Computed values

ordered Zn0.5Cd0.5S2 [P2_1/c, #14]; DFT (r2SCAN); volume: 19 A^3/atom
intermetallic AgCu4NiAl2 [Pm, #6]; PET-OMat-S (machine-learned potential); modulus of rigidity (Hill average): 41.62 GPa; Young's modulus E in the Hill approximation: 113.0 GPa; isotropic Poisson ratio (VRH): 0.358; polycrystalline P-wave velocity: 4.975 km s⁻¹; transverse elastic wave velocity in the polycrystal: 2.342 km s⁻¹; Debye temperature from elastic constants: 333.9 K
Os2BC3 [Fmm2, #42]; DFT (r2SCAN); frequency of the lowest Γ-point optical mode (negative values denote imaginary frequencies): 96.98 1/cm
cesium rubidium lithium bromide CsRbLi2Br4 [Imm2, #44], applied [100]–[010] shear of +1.2%; DFT (r2SCAN) (remark: doubtful); orientationally averaged effective hole mass (harmonic average): 1.320 m0
zinc monoselenide (ZnSe) [R3m, #160]; hybrid DFT (HSE06); a-axis lattice constant: 4.028 Å; unit-cell edge length c: 29.69 Å; theoretical density: 5.172 g/cc; average nearest-neighbor distance: 2.468 Å [experiment: ZnSe (F-43m): density 5.26 g/cm³ (300 K)]
hafnium silicide Hf3Si [I-4, #82]; hybrid DFT (HSE06); mean density of states in a window of roughly ±0.4 eV centred on E_F: 0.629 states/eV per atom
barium lanthanum oxide BaLa2O2 [I4/mmm, #139], under biaxial strain of +1% in the (110) plane; DFT (PBEsol); volume: 33 A^3/atom
MgZn5S4Se2 [P3m1], at 4 GPa; hybrid DFT (HSE06); a-axis lattice constant: 3.848 Å; unit-cell edge length c: 19.01 Å; theoretical density: 4.340 g/cc; average nearest-neighbor distance: 2.342 Å; shortest bond length from Mg to its first coordination sphere: 2.404 Å; longest Mg bond length in the first coordination shell: 2.449 Å
Co3Pd [Pmmn], on the lattice of Co3Ni; hybrid DFT (HSE06); magnetization M: 1.5 μB per atom
copper mercury indium telluride CuHgInTe3 [Cm, #8]; DFT (PBEsol); calculated VBM–CBM gap: 0.0 eV
GeAs4STe6 [P-3m1], +1.5% biaxial strain in the (0001) plane; SCAN+rVV10; calculated VBM–CBM gap: 0.3 eV
francium thallium manganese fluoride FrTlMnF5 [Pmmm, #47]; Hartree-Fock; K_0: 19 GPa
LaInTeSe [Pm]; DFT (r2SCAN); calculated VBM–CBM gap: 0.5 eV
1T-niobium(IV) selenide [P-3m1, #164]; HSE06+D3(BJ); formation energy: -0.9 eV/atom
ordered GeSe0.5Te0.5, two-dimensional (2D) nanosheet, biaxial strain ε_∥ = +0.75%; GW (G₀W₀@r²SCAN); calculated min. direct gap: 1.214 eV
calcium gallium oxide Ca3Ga2O6 [I4/mmm, #139], +2% uniaxial deformation along [100], cell otherwise fixed; SCAN; energy relative to the unstrained structure: 2.483 meV atom⁻¹; uniaxial tensile stress (negative in compression): 3.910 GPa
Cs2SnBrCl3I2 [Aem2]; DFT-LDA (remark: doubtful: it includes the strain energy of another functional's geometry); relative energy E_rel (reference: Fmm2 ordering): 8.531 meV atom⁻¹
zirconium tin phosphide Zr2SnP [P6_3/mmc, #194]; DFT (PBEsol); formation energy: -1.1 eV/atom
gamma-MgH2 [Pbcn], -0.8% uniaxial strain along [010]; DFT (r2SCAN); orientationally averaged effective hole mass (harmonic average): 1.147 m0; energy relative to the unstrained structure: 0.200 meV atom⁻¹; uniaxial tensile stress (negative in compression): -0.646 GPa
HfK2HF5 [Amm2, #38], under 16 GPa; DFT (PBEsol) (remark: doubtful: two programs disagree under PBEsol); real refractive index (193 nm): 1.864
intermetallic TiW2Mn [P4/nmm, #129], under biaxial strain of -1.2% in the (001) plane; DFT (PBEsol); mean density of states in a window of roughly ±0.2 eV centred on E_F: 0.582 states/eV per atom; energy relative to the unstrained structure: 6.166 meV atom⁻¹; mean in-plane normal stress in the tension-positive convention: -5.702 GPa
intermetallic Ce2Pt4ZnPb3 [P-4m2, #115]; PET-OMat-S (machine-learned potential); formation energy: -0.4 eV/atom
intermetallic MgFeRh4Al2 [P4/mmm, #123]; N12; mean density of states in a window of roughly ±0.2 eV centred on E_F: 0.230 states/eV per atom; near-E_F spin polarization: 3.29 %; maximum spin magnetic moment on a single atom: 3.012 Bohr magnetons
CrNi2 [Pnma]; MACE-MPA-0 (machine-learned potential); formation energy: 0.0 eV/atom